Calculated properties

r²SCAN+rVV10 gives the etch step (*Si)2(*SiCl)Si• + Br2(g) → (*Si)2(*SiCl)SiBr + Br(g) (the dangling bond taking Br from Br2) on Cl-terminated Si(100)-(2×1), one Cl per dimer atom (1.18 nm² supercell) (remark: not checked against measurements; without the halogen atom's spin-orbit coupling) an overall reaction energy, separated reactants to separated products of -1.38 eV and a reaction energy with products still adsorbed, relative to the separated reactants of -1.73 eV.

ωB97M-V//ωB97X-D3(BJ) predicts that the Hf(SiH<sub>3</sub>)<sub>3</sub> + SiH<sub>3</sub> dissociation channel of the isolated Hf(SiH<sub>3</sub>)<sub>4</sub> molecule (remark: not checked against measurements) has a bond dissociation energy at 0 K of 2.61 eV.

transition-state theory on RPBE//r²SCAN+rVV10 predicts that the etch step (*N)2(*NH)Si(CH3) + H2O(g) → (*N)2Si(CH3)(OH)···*NH2 (H2O adding across the Si-N back bond (to *NH)) on β-Si3N4(0001) with 6.0 NH2 and 6.0 NH per nm² (1.50 nm² cell) (remark: r2SCAN+rVV10 missed its lab check on barriers) has a log10 of the forward rate per vacant site (s⁻¹) from the gas at a reactant partial pressure of 1 Torr and 25 °C of -37.7, a log10 of the forward rate per vacant site (s⁻¹) from the gas at a reactant partial pressure of 1 Torr and 250 °C of -20.9 and a log10 of the forward rate per vacant site (s⁻¹) from the gas at a reactant partial pressure of 1 Torr and 600 °C of -11.8.

RPBE//r²SCAN+rVV10 predicts that the reaction MoF6 → MoF5* + F* (dissociative adsorption) on bare Al(111) (1.10 nm² cell) (remark: not checked against measurements) has a ΔE<sub>ads</sub> before reaction (negative if bound) of -2.22 eV, a reaction energy from separated reactants to product of -2.00 eV and a reaction energy at the most stable site found, from separated reactants to product of -2.48 eV.